{"compound": "MnNiTeS", "space_group": "R3m", "method": "r²SCAN+rVV10", "N(EF) with SOC [per eV per atom]": 0.42}
{"compound": "IrFe2Cr", "space_group": "I-4m2", "method": "DFT (r2SCAN)", "N(EF) with SOC [per eV per atom]": 0.64, "SOC-corrected cohesive energy [eV per atom]": 4.86}
{"compound": "Ru5WSi4", "space_group": "P4/mmm", "method": "DFT (r2SCAN)", "N(EF) with SOC [per eV per atom]": 0.25, "SOC-corrected cohesive energy [eV per atom]": 6.21}
{"compound": "SnAgBa2", "space_group": "P21/m", "method": "DFT (r2SCAN)", "N(EF) with SOC [per eV per atom]": 0.66}